Simulation summary

## KHgSb (space group P63/mmc)
r²SCAN+rVV10 results
net magnetic moment μ: 0.00 μB/atom

## yttrium gold telluride Y5AuTe4 (space group #87)
hybrid DFT (HSE06) results
net magnetic moment μ: 0.00 μB/atom

## lanthanum bismuth selenide La3Bi2Se (space group #71)
DFT (r2SCAN) results
net magnetic moment μ: 0.00 μB/atom

## Ag2HgGeSe4 (space group #82)
r²SCANh results
net magnetic moment μ: 0.00 μB/atom

## zinc-blende GaP (space group F-43m)
r²SCANh results
net magnetic moment μ: 0.00 μB/atom

## rhombohedral Al4C3 (space group R-3m)
rev-vdW-DF2 results
net magnetic moment μ: 0.00 μB/atom

## Ti-Nb compound Ti2Nb5 (space group #139)
DFT (r2SCAN) results
net magnetic moment μ: 0.00 μB/atom

## magnesium platinum germanide MgPt2Ge (space group #62)
r²SCAN+rVV10 results
net magnetic moment μ: 0.00 μB/atom